Simulation summary

formula & space group & functional & remark & mixing energy relative to Mn$_2$CoGe and Mn$_2$CoSi in the F$\bar{4}$3m structure [meV/atom] \\
\hline
Mn$_8$Co$_4$SiGe$_3$ & P$\bar{4}$3m, No. 215 & PBEsol & doubtful: the cells may be in different spin or electronic states, so their differences needn't come from the stated change & 0.433 \\